Computed values

B2H6 (P2_1/c) by r2SCAN+D4 => magnetic moment per atom 0.0 μ_B/atom
FeAlO2(OH)2 (Fdd2) by r2SCAN+rVV10 => magnetic moment per atom 0.0 μ_B/atom
IrF3 (R-3c) by r²SCAN => magnetic moment per atom 0.0 μ_B/atom
Li4As2O7 (C2) by r²SCAN => magnetic moment per atom 0.0 μ_B/atom
LiSrNbS4 (I-4) by r2SCANh => magnetic moment per atom 0.0 μ_B/atom
Ca4LaMg4In (P4/mmm) by GGA-PBE => magnetic moment per atom 0.0 μ_B/atom
LiMnO2 (C2) by r²SCAN => magnetic moment per atom 1.0 μ_B/atom
TlAuSe2 (P4/mbm) by HSEsol => magnetic moment per atom 0.0 μ_B/atom
Ag2SrGeSe4 (I222) by GGA-PBE => magnetic moment per atom 0.0 μ_B/atom
GdBN2 (R-3m) by GGA-PBE => magnetic moment per atom 0.0 μ_B/atom
Li4IrO5 (C2/c) by r²SCAN => magnetic moment per atom 0.0 μ_B/atom
Mn6CuBi6 (P-62m) by r²SCAN => magnetic moment per atom 1.8 μ_B/atom